Simulation summary

Cs₂AgIrF₆ [Fm3̄m, No. 225]; r2SCAN+rVV10; ΔE_f: -2.2 eV atom⁻¹
LiYPdSn [F-43m]; r2SCAN+rVV10; electron band mass: 0.60 m0
Cs₂AgNbS₄ [Fddd, No. 70]; r2SCAN+rVV10; magnetic moment: 0.0 Bohr magnetons per atom
GaAsH₂Cl₂ [Pmmn, No. 59]; r2SCAN+D4; mean atomic volume: 21 Å³/atom
Ge₃Te₂Se [P3m1, No. 156]; r2SCAN+D4; ΔE_f: -0.1 eV atom⁻¹
K2(ClF4)(HF2) [C2/m]; HSE06, of the electrons alone, at long wavelengths; birefringence Δn: 0.162; real part of the refractive index: 1.379
Li₂Be(CN₂)₂ [I4̄2d, No. 122]; HSE06 hybrid DFT (remark: without LO-TO splitting); highest-frequency Γ mode without LO–TO splitting: 2318 1/cm
ThAgHg [P63/mmc]; r2SCAN meta-GGA; ΔE_f: -0.3 eV atom⁻¹
SnMoO2F4 [P-421m]; r2SCAN meta-GGA; ΔE_f: -2.4 eV atom⁻¹
MgPt [P4/mmm]; GGA-PBEsol; ρ(300 K): 3 uOhm cm
Ni₂UO₆ [C2/m, No. 12]; r2SCAN+U; ΔE_f: -1.9 eV atom⁻¹
PbI₂ [P6̄2m, No. 189]; HSE06 hybrid DFT; calculated E_g: 2.0 eV [experimental value: PbI2 (hexagonal, P-3m1): band gap = 2.32 eV (298 K)]